| compound | space group | system | theory | result | experiment |
|---|---|---|---|---|---|
| Th2Sn3Bi3 | No. 166 | -1.5% uniaxial strain along [0001] | r2SCAN meta-GGA | lattice parameter a 6.903 Å; unit cell dimension c 16.55 Å; calculated density 10.55 g/cm3; mean nearest-neighbour distance 3.403 Å; shortest Bi–X distance (X in the first shell) 3.403 Å; longest Bi–neighbour distance in the first coordination sphere 3.451 Å | - |
| h-BN | P63/mmc | - | r²SCAN+rVV10 | lattice parameter a 2.501 Å; unit cell dimension c 6.532 Å; calculated density 2.329 g/cm3; mean nearest-neighbour distance 1.444 Å; shortest N–X distance (X in the first shell) 1.444 Å; longest N–neighbour distance in the first coordination sphere 1.444 Å | a = 2.504, c = 6.674 Å (hexagonal, graphite-like), density 2.255 g/cm³ (hexagonal, 293 K) |
| Ni4Pt2Si3 | No. 38 | +1% uniaxial strain along [010] | DFT (PBE) | lattice parameter a 3.285 Å; lattice parameter b 11.17 Å; unit cell dimension c 6.265 Å; calculated density 10.24 g/cm3; mean nearest-neighbour distance 2.341 Å; shortest Pt–X distance (X in the first shell) 2.353 Å | - |
| EuSnN2 | No. 156 | +1.6% biaxial strain in the (0001) plane | DFT (PBE) | lattice parameter a 3.815 Å; unit cell dimension c 5.897 Å; calculated density 6.671 g/cm3; mean nearest-neighbour distance 2.181 Å; shortest N–X distance (X in the first shell) 2.058 Å; longest N–neighbour distance in the first coordination sphere 2.506 Å | - |
| Ge5SiN8 | No. 216 | +4.5% uniaxial strain along [111] | DFT (PBEsol) | lattice parameter a 8.251 Å; calculated density 5.962 g/cm3; mean nearest-neighbour distance 1.904 Å; shortest N–X distance (X in the first shell) 1.819 Å; longest N–neighbour distance in the first coordination sphere 2.039 Å; mean strain normal to the load axis -0.495 % | - |
| Mn5FeAs4 | Cmc21 | - | DFT (PBE) | lattice parameter a 3.456 Å; lattice parameter b 13.11 Å; unit cell dimension c 12.72 Å | - |
| GeSi5 | C2/m | - | DFT (PBEsol) | lattice parameter a 20.11 Å; lattice parameter b 3.878 Å; unit cell dimension c 6.704 Å; calculated density 2.869 g/cm3; mean nearest-neighbour distance 2.358 Å; lattice angle β of the conventional cell 109.4 ° | - |
| PdNiGeSi | No. 25 | - | DFT (PBEsol) | lattice parameter a 3.271 Å; lattice parameter b 3.307 Å; unit cell dimension c 4.973 Å; calculated density 8.205 g/cm3; mean nearest-neighbour distance 2.440 Å | - |